Ga on Al's site near the interface of Al2O3 on Al0.25Ga0.75N(0001) (1.7 Å into the amorphous Al2O3 from interface 1, the Ga face, (0001), of Al0.25Ga0.75N against Al2O3, at a site bonded to 5 O) was studied in HISS (remark: one site in one model; one charge is only metastable; the glass itself may hold the carrier; the same calculation in HSE06 missed its lab check), where its (0/-1) charge transition level above the VBM of Al0.25Ga0.75N equals 5.40 eV and its (0/-2) charge transition level above the VBM of Al0.25Ga0.75N equals 4.81 eV.
Within TASK, Ga_Si near the SiO2/Al0.25Ga0.75N polar-face interfaces (5.8 Å into the amorphous SiO2 from interface 2, the N face, (000-1), of Al0.25Ga0.75N against SiO2, at a site bonded to 4 O) (remark: one site in one model; one charge is only metastable; includes a wider rearrangement of the stack; involves a charge at which the stack's own anions bond to each other; the same calculation in HSE06 missed its lab check) is found to have a (+1/0) charge transition level above the VBM of Al0.25Ga0.75N of -0.02 eV.
Ga_Si near the Si3N4/Al0.25Ga0.75N polar-face interfaces (1.9 Å into the amorphous Si3N4 from interface 1, the metal face, (0001), of Al0.25Ga0.75N against Si3N4, at a site bonded to 4 N) was studied in HSE06 (remark: one site in one model; includes a wider rearrangement of the stack; involves a charge at which the stack's own anions bond to each other; the defect moves or rebonds away from this site; this method missed its lab check), where its (+1/-1) charge transition level above the VBM of Al0.25Ga0.75N equals 1.62 eV, its conduction band minimum of Al0.25Ga0.75N minus the (+1/-1) charge transition level equals 2.10 eV, its ε(+1/-1) − E_VBM, a-Si3N4 equals 0.97 eV and its EC − Et (+1/-1, a-Si3N4) equals 3.48 eV.